Compound; Space group; Case; Method; Remark; a_iso(²⁷Al) [MHz]; b(²⁷Al) = (A∥ − A_iso)/2 [MHz]
wurtzite AlN; P63mc; Pt on Al's site, charge +2, spin 1/2, about Cs symmetry, nucleus: Al with 4 N at 1.85 to 1.94 Å, 2.97 Å from the atom with the most spin, mean of 2 alike; r2SCAN on HSE06 geometries; the isotropic part lacks core polarization; -5.20; 0.41
sapphire (alumina); -; C on the O site next to F on the O site, charge +1, spin 1, about C1 symmetry, nucleus: Al with 5 O at 1.82 to 2.09 Å and 1 C at 2.10 Å, 2.1 Å from the atom with the most spin; r2SCAN on HSE06 geometries; "the ground state is unsure; the isotropic part lacks core polarization"; 28.5; 5.17
4H-silicon carbide; P63mc; Al on the Si site next to B on the C site, 4H polytype, charge +1, spin 1/2, on the hexagonal site of Si and the quasi-cubic site of C, about Cs symmetry, nucleus: Al with 3 C at 1.93 Å and 1 B at 2.38 Å, part of the defect, 2.38 Å from the atom with the most spin; r2SCAN on HSE06 geometries; "this charge is never the stable one; probably depends on the cell's size; a mean over unlike nuclei or directions; the isotropic part lacks core polarization"; -7.70; 0.91
hexagonal La2O3; P-3m1; Al on La's site next to interstitial H, charge 0, spin 1/2, about C1 symmetry, nucleus: Al with 4 O at 1.79 to 1.80 Å, part of the defect, 4.08 Å from the atom with the most spin; DD-PBE0 on HSE06 geometries; "this charge is never the stable one; the cell is far too small for this state; the isotropic part lacks core polarization"; 12.3; 0.27